Simulation summary

1. amorphous In-Ga-Zn-O (In:Ga:Zn = 3:1:1), O atom (bonded to 3 In; to 4 In without the defect; 3.51 Å from the defect) at an O vacancy with one H 2.7 Å away (charge -1; as H on metal; the missing O was bonded to 2 In and 1 Ga; the metals nearest to the vacant site are In at 1.5 Å, Ga at 1.7 Å, In at 2.9 Å, Zn at 3.2 Å and In at 3.3 Å): HSE06 on r2SCAN geometries (remark: such values missed their lab check; a learned potential made the glass; metals trap two of the electrons, and in HSE06 such forms are almost never as stable as charge +1; includes a lasting rearrangement of the glass) ¹⁷O QCC (C_Q) 4.03 MHz
2. SiC (F-43m), interstitial B at the Si core of the Lomer edge dislocation, Burgers vector 1/2⟨110⟩, line along ⟨110⟩, glide plane (001), core structure: 5/7 ring, one defect per 12.3 Å of line: r²SCAN (remark: the crystal between the cell's cores is strongly sheared) distance between B and its closest neighboring atom at the core, charge +1 1.38 Å, Löwdin atomic charge of B at the dislocation core (defect charge state +1) 0.04 e, lowest-energy site to core center distance (q = +1) 0.9 Å, excess Voronoi volume of its most stable site in the clean dislocation core, for charge state +1 15.2 %
3. beta-Si3N4 (P63/m), Hg on Si's site, charge -1, spin 1/2, about Cs symmetry, nucleus: Si with 4 N at 1.68 to 1.74 Å, 1.68 Å from the atom with the most spin: HSE06 (remark: the isotropic part lacks core polarization) smallest-magnitude principal value of the ²⁹Si hyperfine tensor 14.8 MHz, ²⁹Si hyperfine parameter A2 (principal values ordered by magnitude) 19.8 MHz, largest-magnitude principal value of the ²⁹Si hyperfine tensor 20.0 MHz
4. bare Rh(111), band of the in-plane vibration of H bonded to three Rh (the lower in wavenumber of 2 such; one mode per cell) at the reacting site after the step N2H4 → NHNH2* + H* (N2H4 dissociates at a bond to H), 1.0 nm² cell: PBEsol (remark: not checked against measurements; the product may have lower forms) infrared intensity per cell for polarization perpendicular to the surface 0.0 km/mol